Calculated properties

[DFT (r2SCAN)] YScSn (P4/nmm), neutral Sc vacancy, 24-atom cell, from the pure elements: formation energy = 1.98 eV